Computed values

We ran HSE06 on the (112̄0) facet of CaPuO₄ in R3̄m (film thickness 7.7 Å) and found that its ionization potential (IP) is 5.40 eV.

When a 2D slab of NaH₃O₂ in Pbca (number of layers: 1) is calculated with r²SCAN+D3(BJ), the cleavage energy is 0.41 J m-2.

When As substituting for Sb (next to 4 Ga) in InGaPSb in P-4m2 (1 in 8) is calculated with r2SCAN, the a is 4.220 angstrom, the unit-cell parameter c is 12.04 angstrom, the doped-site bond distance d_avg, averaged over the 4 nearest neighbours is 2.489 angstrom and the volume change per atom is -1.526 %.

We ran PBEsol on Ga3BAs4 in P3m1 and found that its DOS near EF (about ±0.4 eV) is 0.043 states/eV per atom.